First-principles data

PBEsol run on α-AlAsO4 finished: formation energy = -2.0 eV/atom [experiment: formation enthalpy = -1431.1 kJ/mol (298.15 K)]
PBE run on rhombohedral PbSi4C5 (space group R3m) finished: formation energy = 0.2 eV/atom